DFT results

According to r²SCAN, NiPdGaAl (P4mm) has a reflectance (450 nm) of 40 %, a reflectance (550 nm) of 36 %, a reflectance (633 nm) of 43 % and a reflectance (650 nm) of 46 %.
At the r²SCAN level, BaRh$_{3}$In$_{2}$ (P6/mmm) shows a reflectance (450 nm) of 44 %, a reflectance (550 nm) of 59 %, a reflectance (633 nm) of 55 % and a reflectance (650 nm) of 55 %.
According to r²SCAN, Hf2PdCu3 (P4mm) has a reflectance (450 nm) of 47 %, a reflectance (550 nm) of 48 %, a reflectance (633 nm) of 47 % and a reflectance (650 nm) of 46 %.
According to r²SCAN, LaTcSi (P4/nmm) has a reflectance (450 nm) of 39 %, a reflectance (550 nm) of 44 %, a reflectance (633 nm) of 44 % and a reflectance (650 nm) of 44 %.
At the r²SCAN level, HfZr2NiIr2Al3 (Amm2) shows a reflectance (450 nm) of 52 %, a reflectance (550 nm) of 55 %, a reflectance (633 nm) of 53 % and a reflectance (650 nm) of 53 %.
At the r2SCAN+rVV10 level, Y$_{4}$SnTe$_{3}$ (Cmmm) shows a reflectance (450 nm) of 30 %, a reflectance (550 nm) of 34 %, a reflectance (633 nm) of 32 % and a reflectance (650 nm) of 32 %.
According to r²SCAN, BaLaB12 (Fm-3m) has a reflectance (450 nm) of 28 %, a reflectance (550 nm) of 28 %, a reflectance (633 nm) of 20 % and a reflectance (650 nm) of 18 %.
At the r²SCAN level, LaZn$_{2}$AlGe (P4/nmm) shows a reflectance (450 nm) of 54 %, a reflectance (550 nm) of 54 %, a reflectance (633 nm) of 54 % and a reflectance (650 nm) of 54 %.
At the r²SCAN level, Ta3C2 (R-3c) shows a reflectance (450 nm) of 48 %, a reflectance (550 nm) of 55 %, a reflectance (633 nm) of 51 % and a reflectance (650 nm) of 52 %.
According to r2SCAN+rVV10, CaBi$_{2}$ (Cmcm) has a reflectance (450 nm) of 56 %, a reflectance (550 nm) of 56 %, a reflectance (633 nm) of 61 % and a reflectance (650 nm) of 63 %.
At the r²SCAN level, La$_{2}$RuSi$_{3}$ (Fmmm) shows a reflectance (450 nm) of 45 %, a reflectance (550 nm) of 46 %, a reflectance (633 nm) of 47 % and a reflectance (650 nm) of 47 %.
According to r²SCAN, CaSn$_{5}$ (Immm) has a reflectance (450 nm) of 77 %, a reflectance (550 nm) of 75 %, a reflectance (633 nm) of 78 % and a reflectance (650 nm) of 79 %.